Calculated properties

| formula | space group | system | theory | work function φ [eV] |
|---|---|---|---|---|
| Nb2AuSn | I4/mmm | (101) surface, ending in Nb over Au | DFT (r2SCAN) | 3.38 |
| Al4Mn | No. 8 | (001) surface, outermost layer 2 Al, subsurface Al | DFT (r2SCAN) | 4.24 |
| ThCr2Si2-type Ir2TbSi2 | - | (101) surface, outermost layer Si, subsurface Ir | DFT (r2SCAN) | 4.83 |
| SrPt2Ge2 | P4/nmm | (001) surface, ending in Sr over Pt | DFT (r2SCAN) | 2.09 |
| Bi2TiZr3 | No. 71 | (011) surface, outermost layer a half-occupied layer of Bi, subsurface Zr | DFT (r2SCAN) | 3.89 |
| TaRu3 | P-6m2 | (10-11) surface, ending in Ta over Ru | DFT (r2SCAN) | 4.61 |
| Zn3CuZr2 | No. 25 | (010) surface, outermost layer ZrZn2, subsurface ZrCuZn | DFT (r2SCAN) | 4.42 |
| AlMnCrV | No. 216 | (111) surface, outermost layer a half-occupied layer of Cr, subsurface Al | DFT (r2SCAN) | 4.06 |
| Ti5NaSe8 | No. 12 | (20-1) surface, outermost layer a half-occupied layer of Na, subsurface Se | DFT (r2SCAN) | 3.78 |
| Pd5Fe | No. 65 | (110) surface, outermost layer a half-occupied layer of Fe, subsurface Pd | DFT (r2SCAN) | 4.49 |
| Tl3Tb5 | No. 140 | (100) surface, outermost layer Tb, subsurface Tl | DFT (r2SCAN) | 3.49 |
| VNb4S8 | No. 194 | (0001) surface, outermost layer V, subsurface 4 S | DFT (r2SCAN) | 3.09 |